crystal  space group  method  result
La3Zn2In3  Cmcm, No. 63  r2SCAN meta-GGA  plasma frequency 1.63 eV; rms Fermi velocity 2.74 ×10⁵ m/s; resistivity times mean free path 55.1 ×10⁻¹⁶ Ω m²; lowest plasma frequency 1.47 eV; highest plasma frequency 1.76 eV; resistivity times mean free path along best axis 46.9 ×10⁻¹⁶ Ω m²
Ba3CuRu2O9  C2/m, No. 12  r2SCAN meta-GGA  elastic constant (C44) 56.8 GPa; elastic constant (C55) 68.0 GPa; elastic constant (C66) 75.7 GPa; elastic constant (C15) 30.2 GPa; elastic constant (C25) -3.4 GPa; elastic constant (C35) 23.0 GPa
Sn6P2Se3S  C2/m, No. 12  r2SCAN+rVV10  nearest neighbours (Sn–P) 2.79 Å; nearest neighbours (Sn–S) 2.85 Å; nearest neighbours (Sn–Se) 2.87 Å
Y2W4Al3C3  C2/c, No. 15  r2SCAN meta-GGA  electrons per atom (filled shells, C 2p) 3.2; band centre from the Fermi level (filled shells, C 2p) -5.01 eV
Ta2Fe3Pt4  C2/m  r2SCAN meta-GGA  elastic constant (C11) 369 GPa; elastic constant (C12) 194 GPa; elastic constant (C13) 151 GPa; elastic constant (C22) 294 GPa; elastic constant (C23) 211 GPa; elastic constant (C33) 307 GPa
SmCoC2  Amm2, No. 38  r2SCAN meta-GGA  volume 13 Å³ per atom
Ag5Au4Zn  P-1, No. 2  r2SCAN meta-GGA  states at Fermi level with spin-orbit coupling 0.27 per eV per atom
HfNbSnB  P-3m1, No. 164  r2SCAN meta-GGA  nearest neighbours (Nb–B) 2.28 Å; nearest neighbours (Hf–B) 2.32 Å; nearest neighbours (Nb–Sn) 2.99 Å
Zr6CO  P-31c, No. 163  r2SCAN meta-GGA  interband ε2 (0.5 eV) 68; interband ε2 (0.75 eV) 40; interband ε2 (1 eV) 32; interband ε2 (1.25 eV) 26; interband ε2 (1.5 eV) 22; interband ε2 (2 eV) 23
PbCPH6Cl3  Pm, No. 6  r2SCAN+SOC  valence spin splitting 26 meV; valence spin splitting coefficient α 0.66 eV Å; conduction spin splitting 230 meV; conduction spin splitting coefficient α 1.9 eV Å
Sr2Ag2BiAs  P-6m2, No. 187  HSE06 hybrid DFT  calculated band gap with spin-orbit coupling 0.00 eV
HfCrCo  Amm2, No. 38  r2SCAN meta-GGA  mean Bader charge (Hf) 1.27 e; mean Bader charge (Cr) -0.29 e; mean Bader charge (Co) -0.98 e